DFT results

Calculations on the (100) surface of BaIrNiAs2 (I-4m2) (6.0 Å film) with MACE-MPA-0 (machine-learned potential) yield a surface energy of 0.7 J/m2.

With r²SCAN, we obtain for the LaHfGe₃(112̄0) surface (#194) (thickness t = 12.8 Å) a surface energy of 1.3 J/m2.

With GGA-PBEsol, we obtain for the Cd₂ZnSe₃(101̄0) surface (#157) (thickness t = 18.8 Å) a surface energy of 0.3 J/m2.

With LDA, we obtain for the Pb₂SeO₄F₂(001) surface (#15) (thickness t = 8.3 Å) a surface energy of 0.4 J/m2.

Calculations on the Co₂AlSi(110) surface (#123) (thickness t = 3.8 Å) with r²SCAN+SOC (remark: doubtful: it includes the strain energy of another functional's geometry) yield a surface energy of 1.9 J/m2.

Calculations on the K₂Na₂ThO₄(001) surface (#12) (thickness t = 21.3 Å) with MACE-MPA-0 (machine-learned potential) yield a surface energy of 0.2 J/m2.

With r²SCAN+rVV10, we obtain for the (10-10) surface of MnAl5 (P-62m) (8.1 Å film) a surface energy of 1.6 J/m2.

With GGA-PBEsol, we obtain for the Fe₂GeO₅(010) surface (#63) (thickness t = 9.8 Å) a surface energy of 0.6 J/m2.

With LDA, we obtain for the Y₂NiAl₄Si₂(101) surface (#139) (thickness t = 8.0 Å) (remark: doubtful: it includes the strain energy of another functional's geometry) a surface energy of 1.6 J/m2.

Calculations on the Hf₄Se(100) surface (#122) (thickness t = 16.5 Å) with MACE-MPA-0 (machine-learned potential) yield a surface energy of 1.3 J/m2.

With MEAM (force field), we obtain for the NiCu₅(112̄0) surface (#164) (thickness t = 7.5 Å) a surface energy of 1.5 J/m2.

With HSE, we obtain for the (100) surface of TiMo6 (Fmmm) (6.3 Å film) (remark: doubtful: it includes the strain energy of another functional's geometry) a surface energy of 3.4 J/m2.

With HSE12, we obtain for the (010) surface of YNiGa (Pnma) (8.5 Å film) (remark: doubtful: it includes the strain energy of another functional's geometry) a surface energy of 1.4 J/m2.

Calculations on the (11-20) surface of InAlBP3 (P3m1) (5.6 Å film) with LDA (remark: doubtful: it includes the strain energy of another functional's geometry) yield a surface energy of 0.5 J/m2.

With SevenNet-0 (machine-learned potential), we obtain for the (100) surface of MgLaPd2Al (P4/nmm) (6.4 Å film) a surface energy of 0.8 J/m2.

Calculations on the Ti₄Rh₅Al(101) surface (#123) (thickness t = 8.6 Å) with MACE-MPA-0 (machine-learned potential) yield a surface energy of 2.2 J/m2.

With TM, we obtain for the Au₅Zn₂Al₂(110) surface (#12) (thickness t = 8.2 Å) (remark: doubtful: it includes the strain energy of another functional's geometry) a surface energy of 1.4 J/m2.

With SevenNet-0 (machine-learned potential), we obtain for the VAu₈(001) surface (#139) (thickness t = 4.0 Å) (remark: not the ground state) a surface energy of 0.9 J/m2.

Calculations on the LaPdP(112̄0) surface (#194) (thickness t = 6.3 Å) with PET-MAD-S 1.6 (machine-learned potential) yield a surface energy of 1.3 J/m2.

With r²SCAN+SOC, we obtain for the WRu₁₂(001) surface (#204) (thickness t = 10.7 Å) (remark: doubtful: it includes the strain energy of another functional's geometry) a surface energy of 2.9 J/m2.

Calculations on the TiMoAl₂(010) surface (#44) (thickness t = 8.4 Å) with mBEEF (remark: doubtful: it includes the strain energy of another functional's geometry) yield a surface energy of 1.9 J/m2.

With r²SCAN, we obtain for the (001) surface of Hf2Ni3Cu4 (C2/m) (6.0 Å film) a surface energy of 1.8 J/m2.

Calculations on the Mg₆Ir₂Ag(101̄0) surface (#164) (thickness t = 7.9 Å) with r²SCAN yield a surface energy of 1.4 J/m2.

With r²SCAN+D4, we obtain for the (001) surface of Ag2SO3 (P21/c) (9.4 Å film) a surface energy of 0.5 J/m2.